compound & case & functional & remark & reaction energy, ΔE [eV] \\
\hline
an O vacancy near the interface of amorphous HfO2 on amorphous In2O3 & 1.0 Å into the amorphous HfO2 from interface 1, total charge +2, reaction: among the atoms of H in the O vacancy + H on a nearby anion, a step that breaks In-H, Hf-H and O-H and forms In-H, Hf-H and O-H & HSE06 hybrid DFT & one path at one site in one model; not checked against measurements & 0.00 \\
Si DB (back bonds: 2 Ge, 1 O) near the HfO$_2$/SiO$_2$/Si$_{0.75}$Ge$_{0.25}$(001) interface (Si$_{0.75}$Ge$_{0.25}$ pseudomorphic to Si) & 0.4 Å into the Si0.75Ge0.25 from interface 4, the lower (001) face of Si0.75Ge0.25 against SiO2, total charge 0, reaction: among the atoms of Si• + H2S, a step that breaks Hf-S and forms Si-S and Hf-H & HSE06 hybrid DFT & one path at one site in one model; not checked against measurements & 0.46 \\
single oxygen vacancy near the interface between (100)-oriented orthorhombic Hf$_{0.5}$Zr$_{0.5}$O$_2$ and the amorphous Al$_2$O$_3$ beneath it & 0.0 Å into the amorphous Al2O3 from interface 1, total charge 0, reaction: among the atoms of the O vacancy + H2, a step that breaks Al-H and Al-H and forms Zr-H and Hf-H & r2SCAN meta-GGA & one path at one site in one model; the products have a lower arrangement; not checked against measurements & 0.13 \\
an N dangling bond (backed by two Si) near the interface of Si3N4 on Si(001) & 4.1 Å into the amorphous Si3N4 from interface 2, total charge 0, reaction: N• + H2 → N-H + H & r2SCAN+rVV10 & one path at one site in one model; the start was held apart, and is no minimum; the H2 is bound to the site; the released atom ends up bonded, not free; a carrier stays in the bands, so the reacting atoms have another charge; not checked against measurements & -0.82 \\
N_2O≡Si dangling bond near the Si(001)/Si$_2$N$_2$O interface & 3.5 Å into the amorphous Si2N2O from interface 1, total charge 0, reaction: Si• + HCl → Si-Cl + H & LC-ωPBE & one path at one site in one model; an end point may not be fully relaxed; the path dips below its start; the products have a lower arrangement; not checked against measurements & 0.02 \\
dangling bond on a germanium atom with two Ge and one O nearest neighbors, in the vicinity of the Al$_2$O$_3$/Ge(001) interface & 0.3 Å into the Ge from interface 2, the lower (001) face of Ge against Al2O3, total charge 0, reaction: Ge• + HF → Ge-F + H & r2SCAN+rVV10 & one path at one site in one model; the released atom ends up bonded, not free; the start was held apart, and is no minimum; not checked against measurements & -0.23 \\
regular In–O bond near the interface between amorphous In$_3$GaZn$_2$O$_8$ and amorphous Al$_2$O$_3$ on top of it & 3.3 Å into the amorphous In3GaZn2O8 from interface 2, total charge 0, reaction: among the atoms of In-O + HF, a step that breaks Zn-O and O-H and forms Zn-O, Zn-O and O-H & HISS & one path at one site in one model; not checked against measurements & -0.37 \\
Si$_4$O$_5$N$_2$/Si(001) interface & Si dangling bond (backed by three Si, a centre of the Pb family) near the interface, 0.9 Å into the Si from interface 1, total charge 0, reaction: Si• + HF → Si-F + H & RPBE & one path at one site in one model; the released atom ends up bonded, not free; not checked against measurements & -0.66 \\
regular Hf–O bond near the interface between amorphous InGa$_3$Zn$_2$O$_8$ and amorphous HfO$_2$ on top of it & 3.0 Å into the amorphous HfO2 from interface 1, total charge 0, reaction: among the atoms of Hf-O + HF, a step that breaks O-Hf, O-H, O-Hf, O-Hf, Hf-O, Hf-O and Hf-F and forms Zn-O, O-Hf, O-Hf, O-Hf, O-Hf, O-Hf, O-H, Hf-F, Hf-O, Hf-F and Hf-O & HSE06 hybrid DFT & one path at one site in one model; may include a change elsewhere in the stack; not checked against measurements & 0.04 \\
normal As–As bond in the vicinity of the In$_{0.5}$Ga$_{0.5}$As(001)/Al$_2$O$_3$ interface (In$_{0.5}$Ga$_{0.5}$As with As termination) & 1.2 Å into the In0.5Ga0.5As from interface 2, the lower As-terminated (001) face of In0.5Ga0.5As against Al2O3, total charge 0, reaction: As-As + H2 → As-H + H-As & r2SCAN meta-GGA & one path at one site in one model; not checked against measurements & -0.08 \\
O vacancy near the amorphous HfO$_2$/amorphous InGaZnO$_4$ interface & 6.3 Å into the amorphous InGaZnO4 from interface 1, total charge +2, reaction: H in the O vacancy + H on a nearby anion → the vacancy + H2 & r2SCAN meta-GGA & one path at one site in one model; the end was held apart, and is no minimum; the H2 is bound to the site; not checked against measurements & 1.56 \\
Si• with Ge, O and Si back bonds near the interface of HfO$_2$/SiO$_2$ on Si$_{0.5}$Ge$_{0.5}$(001) coherently strained to Si & 0.7 Å into the Si0.5Ge0.5 from interface 1, the upper (001) face of Si0.5Ge0.5 against SiO2, total charge 0, reaction: Si• + H2O → Si-OH + H & HISS & one path at one site in one model; the molecule starts bonded to another atom; the released atom ends up bonded, not free; the products have a lower arrangement; not checked against measurements & 1.42 \\
an O vacancy near the interface of amorphous ZrO2 on amorphous Al2O3 & 1.9 Å into the amorphous Al2O3 from interface 1, total charge +1, reaction: H in the O vacancy → the vacancy + H on a nearby anion & HSE06 hybrid DFT & one path at one site in one model; the reactants have a lower arrangement; the products have a lower arrangement; not checked against measurements & 0.90 \\
normal O site near the interface of an amorphous HfO$_2$ film on amorphous In$_3$GaZn$_2$O$_8$ & 3.4 Å into the amorphous HfO2 from interface 1, total charge +1, reaction: among the atoms of O-H, a step that breaks O-H and forms Zn-O and O-H & HISS & one path at one site in one model; not checked against measurements & 0.00 \\
N dangling bond bonded to three Ga, close to the interface of Si$_3$N$_4$ on polar GaN faces & 0.8 Å into the GaN from interface 2, the N face, (000-1), of GaN against Si3N4, total charge +1, reaction: N-H + H on an anion → bare N + H2 & HISS & one path at one site in one model; the end is hardly a minimum; a lower spin state wasn't relaxed; not checked against measurements & 6.08 \\
•N≡Ga3 center near the interface of Al$_2$O$_3$ on GaN(0001) & 1.1 Å into the GaN from interface 2, the N face, (000-1), of GaN against Al2O3, total charge 0, reaction: N• + H2 → N-H + H & RPBE & one path at one site in one model; the start was held apart, and is no minimum; the released atom ends up bonded, not free; not checked against measurements & -0.79 \\